DFT results

formula & theory & remark & ΔE_ads from the free atom (negative = exothermic) [eV] \\
\hline
single Cu adatom on Cu(100) with 25% of the surface-layer atoms replaced by Al & DFT-PBEsol & the same calculation in r2SCAN+rVV10 missed its lab check on metal adatoms; the added element's arrangement is assumed & -3.417 \\
single Ta adatom on the Ru(0001) surface & DFT-PBEsol & the same calculation in r2SCAN+rVV10 missed its lab check on metal adatoms & -8.624 \\